Simulation summary

r2SCAN run on IrOs2Te6 (Pnma, orthorhombic) finished: density = 10.40 g/cm³, energy above competing phases = 1 meV/atom, cohesive energy = 4.32 eV/atom
r2SCAN run on Ni3GeO8 (R-3m, rhombohedral), temperature: 300 finished: lattice thermal conductivity along c at 300 K by the Boltzmann equation in r2SCAN = 61.42 W/(m K), rise in the lattice thermal conductivity in r2SCAN at 300 K with one isotope of each element = 7.2 %
r2SCAN run on (100)-oriented spinel MgRh2O4 surface (remark: may be polar) finished: surface energy = 1.92 J/m2
r2SCAN run on Sc4As3S (Cmmm, orthorhombic) finished: shear modulus = 66 GPa, Young's modulus = 160 GPa